Calculations on the aqueous cleavage of the Si-O bond of Si(OH)2-O in the ring Si(OH)2O(SiH2O)2 (a cluster model of strained SiO2) by two HF (3 further explicit waters, etchant at 1 mol/L, its parts already together, associative path) with PBE0-D3(BJ)/SMD//B3LYP-D4 (remark: this method missed its lab check) yield a maximum Gibbs energy rise from the reactants or any minimum to a later transition state at 25 °C of 55.1 kJ/mol and a log10 of the Eyring rate constant per bond (s⁻¹) at 25 °C and 1 M preassociated etchant of 3.1.
With ωB97M-V/C-PCM//B3LYP-D4, we obtain for the aqueous oxidation of the Si-H bond of Si(OH)-H on an edge of a ten-atom cage cut from silicon and capped with H, as on a (100) face (a cluster model of silicon) by peracetic acid with HF (3 further explicit waters, etchant at 1 mol/L, its parts already together, multistep oxidation) (remark: this method missed its lab check) a maximum Gibbs energy rise from the reactants or any minimum to a later transition state at 25 °C of 106.2 kJ/mol and a log10 of the Eyring rate constant per bond (s⁻¹) at 25 °C and 1 M preassociated etchant of -5.8.
With PBE0-D3(BJ)/SMD//B3LYP-D4, we obtain for Si-O bond breaking by H2O in the water-solvated Si(OH)3-OSi(OSiH3)3 cluster model of SiO2 (3 further explicit waters, in pure water, an alternative to the lowest path found, associative path) (remark: this method missed its lab check) a maximum Gibbs energy rise from the reactants or any minimum to a later transition state at 25 °C of 76.8 kJ/mol.
With LC-ωPBE-D3(BJ)/SMD//B3LYP-D4, we obtain for the aqueous cleavage of the Si-N bond of SiCl(OH)2-NHSiH3 (a cluster model of nitride with leftover Cl) by HO2⁻ (keeping its O-O bond) (3 further explicit waters, etchant at 1 mol/L, associative path) (remark: this method missed its lab check; ωB97M-V's Si-N barriers are far below those from measured etch rates) a maximum Gibbs energy rise from the reactants or any minimum to a later transition state at 25 °C of 54.4 kJ/mol and a common logarithm of the transition-state theory (TST) rate per bond per second in 1 molar etchant at 25 °C of 3.3.
Calculations on the aqueous cleavage of the Si-O bond of Si(CH2Cl)(CH3)2-OSiH3 (a cluster model of a silylated oxide or low-k film) by water (3 further explicit waters, in pure water, an alternative to the lowest path found, associative path) with PBE0-D3(BJ)/SMD//B3LYP-D4 (remark: this method missed its lab check) yield a maximum Gibbs energy rise from the reactants or any minimum to a later transition state at 25 °C of 131.9 kJ/mol.
Calculations on Al-O bond breaking by HCl(aq) in Al2O3 modeled as an Al(OH)2(H2O)-OAl(OH)2(H2O) cluster (3 further explicit waters, etchant at 1 mol/L, its parts already together, a path on which the metal first binds the new group) with ωB97M-V/C-PCM//B3LYP-D4 (remark: this method missed its lab check; the vibrations don't confirm a saddle; the metal has fewer neighbors than in many solids, so may react far more easily than its film; the metal may hold too few waters; ωB97M-V's barriers on metals are below measured ones; forms with a further bridge, which can be much lower, were left out) yield a maximum Gibbs energy rise from the reactants or any minimum to a later transition state at 25 °C of 54.7 kJ/mol and a log10 of the Eyring rate constant per bond (s⁻¹) at 25 °C and 1 M preassociated etchant of 3.2.
With ωB97M-V/C-PCM//B3LYP-D4, we obtain for the aqueous cleavage of the Si-O bond of Si(OH)3-OH by H3PO4 with H3O⁺ (3 further explicit waters, etchant at 1 mol/L, its parts already together, an alternative to the lowest path found, associative path) (remark: this method missed its lab check) a maximum Gibbs energy rise from the reactants or any minimum to a later transition state at 25 °C of 65.5 kJ/mol.
Calculations on the aqueous cleavage of the Si-H bond of Si(SiH3)F2-H (a cluster model of silicon) by water (helped by NH3) (3 further explicit waters, etchant at 1 mol/L, associative path) with PBE0-D3(BJ)/SMD//B3LYP-D4 (remark: this method missed its lab check) yield a maximum Gibbs energy rise from the reactants or any minimum to a later transition state at 25 °C of 50.3 kJ/mol and a common logarithm of the transition-state theory (TST) rate per bond per second in 1 molar etchant at 25 °C of 4.0.
Calculations on the aqueous cleavage of the Si-O bond of Si(CH=CH2)(CH3)2-OSiH3 (a cluster model of a silylated oxide or low-k film) by HF2⁻ (3 further explicit waters, etchant at 1 mol/L, an alternative to the lowest path found, direct path with no adduct) with r²SCAN-D4/SMD//B3LYP-D4 (remark: this method missed its lab check) yield a maximum Gibbs energy rise from the reactants or any minimum to a later transition state at 25 °C of 82.7 kJ/mol.
With r²SCAN-D4/SMD//B3LYP-D4, we obtain for the aqueous cleavage of the Ge-O bond of GeF3-OSi(OH)3 (a cluster model of a silicate of Ge) by HF with H3O⁺ (3 further explicit waters, etchant at 1 mol/L, its parts already together, an alternative to the lowest path found, associative path) (remark: this method missed its lab check; rough, as a constrained structure stands in for a saddle) a maximum Gibbs energy rise from the reactants or any minimum to a later transition state at 25 °C of 37.8 kJ/mol.
With ωB97M-V/SMD//B3LYP-D4, we obtain for HF2⁻-mediated Mo–O bond scission in the MoO3 model cluster MoO2(OH)-OMoO2OH in water (no further explicit waters, etchant at 1 mol/L, a path on which the metal first binds the new group) (remark: this method missed its lab check; another path, with a much lower barrier, may be taken instead; the metal has fewer neighbors than in many solids, so may react far more easily than its film; the metal may hold too few waters; with so few waters the barrier may be far off; ωB97M-V's barriers on metals are below measured ones; forms with a further bridge, which can be much lower, were left out) a maximum Gibbs energy rise from the reactants or any minimum to a later transition state at 25 °C of 11.3 kJ/mol and a common logarithm of the transition-state theory (TST) rate per bond per second in 1 molar etchant at 25 °C of 10.8.
Calculations on the Ti-N bond-breaking reaction in wet etching of an oxidized titanium nitride surface (modeled as the cluster TiF3-NHTi(OH)3) by aqueous HF2⁻ (3 further explicit waters, etchant at 1 mol/L, a path on which the metal first binds the new group) with ωB97M-V/SMD//B3LYP-D4 (remark: this method missed its lab check; the metal has fewer neighbors than in many solids, so may react far more easily than its film; the metal may hold too few waters; ωB97M-V's barriers on metals are below measured ones; forms with a further bridge, which can be much lower, were left out) yield a maximum Gibbs energy rise from the reactants or any minimum to a later transition state at 25 °C of 49.2 kJ/mol and a common logarithm of the transition-state theory (TST) rate per bond per second in 1 molar etchant at 25 °C of 4.2.
Calculations on the aqueous cleavage of the Si-O bond of Si(CH=CH2)(CH3)2-OSiH3 (a cluster model of a silylated oxide or low-k film) by H3PO4 (3 further explicit waters, etchant at 1 mol/L, direct path with no adduct) with PBE0-D3(BJ)/SMD//B3LYP-D4 (remark: this method missed its lab check) yield a maximum Gibbs energy rise from the reactants or any minimum to a later transition state at 25 °C of 96.9 kJ/mol and a common logarithm of the transition-state theory (TST) rate per bond per second in 1 molar etchant at 25 °C of -4.2.
With PBE0-D3(BJ)/SMD//B3LYP-D4, we obtain for the aqueous cleavage of the Si-O bond of the silicon oxynitride cluster model Si(NH2)2(OH)-OSiH3 by two HF (3 further explicit waters, etchant at 1 mol/L, its parts already together, associative path) (remark: this method missed its lab check; probably overstates the barrier, as another protonated group would leave first) a largest free energy barrier at 25 °C measured from the reactants or any preceding on- or off-pathway minimum of 82.3 kJ/mol and a log10 of the Eyring rate constant per bond (s⁻¹) at 25 °C and 1 M preassociated etchant of -1.6.
With PBE0-D3(BJ)/SMD//B3LYP-D4, we obtain for the aqueous cleavage of the Si-Si bond of Si(OH)2-Si on an edge of a ten-atom cage cut from silicon and capped with H, as on a (100) face (a cluster model of silicon) by NH2O⁻ (3 further explicit waters, etchant at 1 mol/L, associative path) (remark: this method missed its lab check) a maximum Gibbs energy rise from the reactants or any minimum to a later transition state at 25 °C of 51.1 kJ/mol and a common logarithm of the transition-state theory (TST) rate per bond per second in 1 molar etchant at 25 °C of 3.8.
With PBE0-D3(BJ)/SMD//B3LYP-D4, we obtain for H2O2/HCl oxidation of the Ge-Ge bond in Ge(OH)3-GeH3, a cluster model of germanium, in water (3 further explicit waters, etchant at 1 mol/L, its parts already together, multistep oxidation) (remark: this method missed its lab check; a lower path may exist; ωB97M-V's barriers for Ge and SiGe are far above those from measured etch rates) a maximum Gibbs energy rise from the reactants or any minimum to a later transition state at 25 °C of 112.5 kJ/mol and a log10 of the Eyring rate constant per bond (s⁻¹) at 25 °C and 1 M preassociated etchant of -6.9.